First-principles data

r²SCAN run on Ta2WSiC4 [P3m1] finished: mean atomic volume = 12.8 Å³/atom